Computed values

Li3Zn3Sb2As (space group Imm2) | DFT-HSE06 | calculated energy gap: 1.20 eV